First-principles data

With DFT (PBEsol), we obtain for RhMn2B2 in Cmmm a density of electronic states g(E) within roughly 0.2 eV on either side of the Fermi level of 0.787 states/eV per atom, a spin polarization ratio near the Fermi energy of 23.30 %, a Hill-averaged shear modulus G_H of 138.0 GPa, a Hill-averaged Young's modulus of 351.9 GPa, a maximum local spin moment of 1.723 μB and a Poisson's ratio (Hill) of 0.275.
Calculations on TiAl3-type Pt3Ta (fixed VPt3 cell) with SCAN+rVV10 yield a density of electronic states g(E) within roughly 0.2 eV on either side of the Fermi level of 0.347 states/eV per atom and a Fermi velocity averaged over the Fermi surface of 6.107 10⁵ m/s.